Computed values

TiSiO4 (space group F-43m) by HSE06 => calculated largest energy gap near the Fermi level 5.811 eV, calculated E_LUMO − E_HOMO 5.811 eV
SnSiO₄ (space group Cmmm), neutral Sn_Si, 24-atom supercell at +1% (001) epitaxial strain, {001} in tetragonal indexing by HSE06@PBE => calculated largest energy gap near the Fermi level 4.127 eV, calculated E_LUMO − E_HOMO 4.127 eV
β-thorium chloride, neutral v_Th, calculated in a cell of 30 atoms by HSEsol (remark: doubtful: the cell, or its vacuum, may be too small for this result) => calculated largest energy gap near the Fermi level 3.178 eV, calculated E_LUMO − E_HOMO 3.178 eV
InCdScO₄ (space group R3m), neutral v_Cd, calculated in a cell of 28 atoms by vdW-DF-C09 => calculated largest energy gap near the Fermi level 1.452 eV, calculated E_LUMO − E_HOMO 0.000 eV
MoWSe₃Te (space group P3m1) by HSE06 => calculated largest energy gap near the Fermi level 0.827 eV, calculated E_LUMO − E_HOMO 0.827 eV
ScAl7N8 (space group Pm) by PBE => calculated largest energy gap near the Fermi level 3.796 eV, calculated E_LUMO − E_HOMO 3.796 eV
GeSi₅N₈ (space group Pm) by r2SCAN => calculated largest energy gap near the Fermi level 4.673 eV, calculated E_LUMO − E_HOMO 4.673 eV
antiperovskite Na₃OCl by PBE0 => calculated largest energy gap near the Fermi level 4.372 eV, calculated E_LUMO − E_HOMO 4.372 eV